At the r2SCAN level, KUO3I in #11 shows a volume of 22.9 Å³/atom.
According to r2SCAN, the cesium lead oxide Cs2PbO3 in #63 has a hydrostatic pressure coefficient of the energy gap of 66.6 meV/GPa, a theoretical V(dE_g/dV) of -2.79 eV, a theoretical direct-gap volume deformation potential a_V of -2.93 eV and a bulk modulus B of 41.9 GPa.
According to r2SCAN, TiPt2Cu in Pmmn has an ε_2^inter(3 eV) of 21 and an ε_2^inter(5 eV) of 8.2.
At the r2SCAN level, TiCr2AlC2 (chromium titanium aluminium carbide) in #194 shows a shear elastic modulus of 136 GPa, a modulus of elasticity in tension of 320 GPa, a transverse contraction ratio of 0.18, a volumetric mass density of 5.04 g/cc, a bulk modulus B of 167 GPa and a universal anisotropy factor A_U of 0.01. Experiment gives it a shear modulus of 133 GPa (ceramic), a Young's modulus of 315 GPa (ceramic) and a density of 5.04 g/cm³ (ceramic).
At the r2SCAN level, V2Pd9Zn in P4/mmm shows a D(E_F) of 0.79 per eV per atom.
At the HSE06 level, the copper rhodium fluoride Cu2RhF6 in #58 shows a theoretical bandgap of 0.18 eV.
At the r2SCAN level, LaAgAu2Al2 in P-3m1 shows a ρλ along the worst axis of 31.9 ×10⁻¹⁶ Ω m².
According to r2SCAN, intermetallic RhPtZnIn in #216 has a theoretical bandgap of 0.00 eV.
At the r2SCAN level, the strontium platinum silicide Sr4Pt4Si in #86 shows an ε_2^inter(3 eV) of 6.2 and an ε_2^inter(5 eV) of 5.6.
According to r2SCAN, the lanthanum cobalt nickel germanide LaCoNiGe2 in #119 has a 3d-projected electron count per Ni site in the occupied bands of 8.9, a DOS-weighted average of E − E_F over occupied Ni 3d states of -2.05 eV, a 4s-projected electron count per Ge site in the occupied bands of 1.4, a DOS-weighted average of E − E_F over occupied Ge 4s states of -9.02 eV, a 4p-projected electron count per Ge site in the occupied bands of 3.1 and a DOS-weighted average of E − E_F over occupied Ge 4p states of -3.17 eV.
According to r2SCAN+U, the sodium lithium cerium iodide NaLi2CeI6 in #146 has a splitting between the top valence band and the next same-spin band of 0.46 eV and an absolute energy difference between the majority- and minority-spin VBMs of 0.44 eV.
According to r2SCAN with spin–orbit coupling, NiPd2 in Immm has a magnetocrystalline anisotropy constant of 0.34 MJ/m³, a MCA energy of 0.086 meV per magnetic atom, a μ₀H_K of 1.9 T, a κ (magnetic hardness) of 1.44, a theoretical (BH)_max of 40 kJ/m³ and a magnetization due to electron spin of 0.45 T.